1. C at the asymmetric 35.4° grain boundary (1 -4 1)/(-11 -4 5) (Σ27) in bcc Mo, lowest arrangement found, 6.33 solute atoms per nm²: r2SCAN + Landauer transport (remark: this method missed its lab check on pure metals' clean boundaries; the solute changed the boundary's structure) change in specific resistance relative to the clean grain boundary 0.263 fΩ m², specific resistance (resistance × area) 1.21 fΩ m², average electron reflection coefficient, incident from the (1 -4 1) grain 59.9 %, average electron reflection coefficient, incident from the (-11 -4 5) grain 59.2 %, Landauer conductance divided by cross-sectional area 0.4932 ×10¹⁵ S/m²
2. Cl substituting for Al at the Σ9 (221)[1-10] symmetric tilt grain boundary in CsCl-type NiAl, 1.35 solute atoms per nm²: LAK + Landauer transport (remark: the same calculation in r2SCAN missed its lab check on pure metals' clean boundaries; a lower structure may exist; may not be converged) change in specific resistance relative to the clean grain boundary 0.020 fΩ m², specific resistance (resistance × area) 1.20 fΩ m², average reflection probability R 56.0 %, Landauer conductance divided by cross-sectional area 0.4654 ×10¹⁵ S/m²
3. Ta segregated to the Σ11 (113)[1-10] symmetric tilt GB in face-centred cubic Cu, substitutional solute on the Cu site, 1.18 atoms nm⁻²: PBEsol + Landauer transport (remark: the same calculation in r2SCAN missed its lab check on pure metals' clean boundaries; may not be converged) change in specific resistance relative to the clean grain boundary 0.291 fΩ m², specific resistance (resistance × area) 0.357 fΩ m², average reflection probability R 28.9 %, Landauer conductance divided by cross-sectional area 0.8090 ×10¹⁵ S/m²
4. interstitial carbon at an asymmetric 86° grain boundary in hexagonal close-packed ruthenium, boundary planes (8 -9 1 5)/(4 -3 -1 -15), site at rank 71 of 84 in descending stability according to a machine-learned interatomic potential, solute atoms per area 0.97 nm⁻²: LAK + Landauer transport (remark: the same calculation in r2SCAN missed its lab check on pure metals' clean boundaries) change in specific resistance relative to the clean grain boundary 0.036 fΩ m², specific resistance (resistance × area) 0.858 fΩ m², average electron reflection coefficient, incident from the (8 -9 1 5) grain 55.6 %, average electron reflection coefficient, incident from the (4 -3 -1 -15) grain 61.4 %, Landauer conductance divided by cross-sectional area 0.6821 ×10¹⁵ S/m²